Simulation summary

monoclinic hafnia (P2<sub>1</sub>/c), substitutional Zr impurity at the Hf site complexed with a H interstitial (Zr<sub>Hf</sub>–H<sub>i</sub>) | HSE | metastable E(0/+) - E<sub>VBM</sub>: 5.15 eV | metastable E<sub>CBM</sub> - E(0/+): 0.54 eV | metastable E(−/0) - E<sub>VBM</sub>: 2.89 eV | metastable E<sub>CBM</sub> - E(−/0): 2.80 eV